Calculations on a free-standing (0001) film of 3 cation layers cut from wurtzite (P63mc) GaN (2×2 cell, with 1 × (N³⁻ added on the positive face and N³⁻ taken off on the negative face) per 35 Å² cell) with r²SCAN+rVV10 (remark: not checked against measurements) yield a ⟨M–N⟩ bond length of 3-coordinated N at the negative polar (P⁻) termination of 1.86 angstrom and an average net Bader charge of N with 3 cation neighbors at the P− surface of -1.49 e.
Calculations on a free-standing (100) film of 6 cation layers cut from body-centred tetragonal (P42/mnm) AlN (indices based on a 5.3 × 5.3 × 3.1 Å unit cell, bare surfaces) with r²SCAN+rVV10 (remark: not checked against measurements) yield a mean bond distance from surface N to its 3 nearest-neighbor cations of 1.79 angstrom, a ⟨q_Bader⟩ of surface N_3c of -2.35 e, a mean bond distance from surface N to its 4 nearest-neighbor cations of 1.88 angstrom and a ⟨q_Bader⟩ of surface N_4c of -2.42 e.